formula; space group; case; functional; remark; result
ZnV2S6; C2/m; -; rev-vdW-DF2; doubtful; density of states within about 0.2 eV of the Fermi level 0.523 states/eV per atom
YSiGe; P63/mmc; -; DFT (PBEsol); doubtful; density of states within about 0.2 eV of the Fermi level 0.499 states/eV per atom
Pt3Si; C2/m; biaxial ε_∥ = +1.5%, (001) plane; HSEsol; -; density of states within about 0.2 eV of the Fermi level 0.145 states/eV per atom
LaIrSbO6; P312; biaxial ε_∥ = -4.5%, (0001) plane; LDA (VWN); -; "density of states within about 0.2 eV of the Fermi level 0.651 states/eV per atom; spin polarisation near the Fermi level -66.25 %; largest spin moment on one atom 0.496 μB"
BaRh3Pb2; P6/mmm; on the lattice of BaRh3Sn2; r²SCAN+SOC; -; density of states within about 0.2 eV of the Fermi level 0.328 states/eV per atom
titanium(IV) selenide; P63mc; biaxial ε_∥ = -1.6%, (0001) plane; HSE06+D3(BJ); -; density of states within about 0.2 eV of the Fermi level 0.175 states/eV per atom
SrCaIrPtSn4; Amm2; -; r²SCAN+SOC; -; density of states within about 0.2 eV of the Fermi level 0.373 states/eV per atom
Y4C3; R-3m; at 4 GPa; DFT (PBEsol); -; density of states within about 0.2 eV of the Fermi level 0.579 states/eV per atom